crystal, symmetry, method, remark, calculated band gap E_g [eV]
Fr3PoF8, I-42m, HSE, -, 0.86
NbAuGaAl, Pmmm, r²SCAN, -, 0.00
SmZn3P3, #194, HSE, 4f levels left out, 0.59
CaCu4As3, P4/mmm, r²SCAN, -, 0.00